First-principles data

* a-Ga2O3, Ga atom (bonded to 4 O; to 5 O without the defect; 3.44 Å from the defect) at an O vacancy holding two H (charge 0; as two H on metals; the missing O was bonded to 3 Ga; nearest metals Ga at 1.9 Å, Ga at 2.2 Å, Ga at 2.6 Å, Ga at 2.7 Å and Ga at 2.9 Å): DFT-r2SCAN (remark: such values missed their lab check; a learned potential made the glass) quadrupole coupling C_Q of ⁷¹Ga -8.9 MHz, field-gradient asymmetry η 0.84
* amorphous In-Ga oxide (In:Ga = 1:5), Ga atom (bonded to 4 O at 1.82 to 1.89 Å) (the 3rd highest in coupling of 4 such), defect-free, quenched sample 4: r2SCAN with semicore states (remark: such values missed their lab check; a learned potential made the glass; the sign means little, as η is near 1) quadrupole coupling C_Q of ⁷¹Ga 14.7 MHz
* amorphous In-Ga-Zn oxide (In:Ga:Zn = 1:4:1), Ga atom (bonded to 4 O; 3.84 Å from the defect) at an O vacancy (charge 0; the missing O was bonded to 1 In and 3 Ga; nearest metals Ga at 1.5 Å, Ga at 2.0 Å, Ga at 2.4 Å, In at 2.5 Å and Ga at 3.2 Å): LAK on r2SCAN geometries (remark: such values missed their lab check; a learned potential made the glass) quadrupole coupling C_Q of ⁷¹Ga 13.9 MHz
* Ga-Zn-O in the amorphous phase (Ga:Zn at. ratio 5:1), Ga atom (bonded to 4 O; 3.37 Å from the defect) at interstitial H (charge -1; as H on metal; nearest metals Ga at 1.7 Å, Ga at 1.9 Å, Ga at 2.7 Å, Ga at 3.3 Å and Ga at 3.4 Å): DFT-r2SCAN (remark: such values missed their lab check; a learned potential made the glass; usually not the lowest form at this charge; the sign means little, as η is near 1) quadrupole coupling C_Q of ⁷¹Ga 9.3 MHz, field-gradient asymmetry η 0.97
* amorphous Ga-Zn oxide (Ga:Zn = 2:1), Ga atom (bonded to 5 O; to 4 O without the defect; 3.91 Å from the defect) at an O vacancy holding two H (charge 0; as two H on metals; the missing O was bonded to 2 Ga and 2 Zn; nearest metals Ga at 2.2 Å, Ga at 2.4 Å, Zn at 2.5 Å, Zn at 2.6 Å and Ga at 3.6 Å): HSE06 on r2SCAN geometries (remark: such values missed their lab check; a learned potential made the glass; the sign means little, as η is near 1) quadrupole coupling C_Q of ⁷¹Ga 14.4 MHz